First-principles data

Within a dielectric-dependent hybrid + SOC, the interface of Sr0.5Pb0.5SnO3 with potassium niobate (substrate: Sr0.5Pb0.5SnO3(001)) is found to have a valence-band edge of Sr0.5Pb0.5SnO3 above that of KNbO3 of 0.236 eV, a calculated E_g(Sr0.5Pb0.5SnO3) of 3.290 eV and a calculated E_g(KNbO3) of 2.776 eV.
Within a dielectric-dependent hybrid + SOC, the interface of sodium tantalate with NaTa0.5Nb0.5O3 (substrate: SrTiO3(001)) is found to have a valence-band edge of NaTaO3 above that of NaTa0.5Nb0.5O3 of -0.116 eV, a calculated E_g(NaTaO3) of 4.452 eV and a calculated E_g(NaTa0.5Nb0.5O3) of 3.915 eV.
Within a dielectric-dependent hybrid + SOC, SrTiO3/LaAlO3 on LaAlO3(001) is found to have a valence-band edge of SrTiO3 above that of LaAlO3 of 0.112 eV, a calculated E_g(SrTiO3) of 3.705 eV and a calculated E_g(LaAlO3) of 5.680 eV. Experimentally, the interface of SrTiO3 with LaAlO3 has a valence band offset of 0.35 eV (SrTiO3's edge is the higher, LaAlO3 film grown by molecular beam epitaxy on SrTiO3, core-level photoemission).
Within HSE06 + SOC, the interface of germanium with Al0.375Ga0.625As (substrate: Al0.375Ga0.625As(110)) is found to have a valence-band edge of Ge above that of Al0.375Ga0.625As of 0.845 eV, a calculated E_g(Ge) of 0.700 eV and a calculated E_g(Al0.375Ga0.625As) of 1.805 eV.
Mg0.3125Cd0.125Zn0.5625O/Cd0.25Zn0.75O on ZnO(0001) was studied in HSE06 + SOC (remark: this method failed a lab check: barrier for holes), where its valence-band edge of Mg0.3125Cd0.125Zn0.5625O above that of Cd0.25Zn0.75O equals -0.154 eV.
β-Al0.5Ga1.5O3/β-Al1.5Ga0.5O3 on β-Al1.5Ga0.5O3(−201) was studied in a dielectric-dependent hybrid + SOC (remark: this method failed a lab check: barrier for holes), where its valence-band edge of β-Al0.5Ga1.5O3 above that of β-Al1.5Ga0.5O3 equals 0.337 eV.
Within a dielectric-dependent hybrid + SOC, the interface of LaAl0.75Sc0.25O3 with lanthanum aluminate (substrate: LaAl0.75Sc0.25O3(001)) is found to have a valence-band edge of LaAl0.75Sc0.25O3 above that of LaAlO3 of -0.073 eV, a calculated E_g(LaAl0.75Sc0.25O3) of 5.934 eV and a calculated E_g(LaAlO3) of 5.466 eV.
Within a dielectric-dependent hybrid + SOC, the interface of silver tantalate with K0.5Ag0.5NbO3 (substrate: K0.5Ag0.5NbO3(001)) is found to have a valence-band edge of AgTaO3 above that of K0.5Ag0.5NbO3 of 0.174 eV, a calculated E_g(AgTaO3) of 3.277 eV and a calculated E_g(K0.5Ag0.5NbO3) of 2.731 eV.